We ran WC on barium aluminum tantalate [Fm-3m] and found that its calculated direct gap Eg,dir is 3.667 eV.

We ran GGA-PBEsol on LiO2Sc [P63/mmc] and found that its CBM effective mass is 0.56 m_e.

When Cs2NaRhCl6 [Fm-3m] is calculated with r²SCAN, the directionally averaged lattice thermal conductivity κL at room temperature is 0.835 W/(m·K) and the lattice thermal conductivity (κxx + κyy + κzz)/3 at room temperature with one isotope per element is 0.837 W/(m·K).

We ran GGA-PBEsol on Rh2YZn3 [P6/mmm] and found that its lowest zone-center optical phonon frequency (negative if imaginary) is 85.70 cm-1, its ρab (phonon-limited, 300 K) is 22.08 μΩ cm, its phonon-induced electrical resistivity in the c direction at room temperature is 12.12 μΩ cm, its electron-phonon coupling parameter is 0.331 and its electronic mean free path ℓ at room temperature is 8.005 nm.

We ran DSH on InO6ScZn3 [R3m] (fixed ScZn3GaO6 cell) and found that its calculated direct gap Eg,dir is 3.310 eV.

We ran AM05 on trirutile-type Bi2MgO6 (under biaxial strain of -0.5% in the (001) plane) and found that its atomic volume is 12.9 Å³ per atom.

We ran r²SCAN on InNSc2Y [P4/mmm] and found that its D(E) averaged from about 0.4 eV below to about 0.4 eV above EF is 0.475 states/eV per atom.

When CaGaMg3Sr [R3m] is calculated with HSE03, the calculated band gap Eg is 0.00 eV.